{"formula": "HfRhPb", "sg": "Pnma", "case": "uniaxially strained by -0.75% along [100]", "xc": "PBEsol", "DOS within ~0.4 eV of E_F [states/eV per atom]": 0.557, "strain energy per atom [meV per atom]": 0.340, "σ_uniaxial (tensile > 0) [GPa]": -0.457}
{"formula": "NpAsTe", "sg": "P4/nmm", "case": "uniaxially strained by +3% along [001]", "xc": "LDA", "theoretical band-gap energy [eV]": 0.00}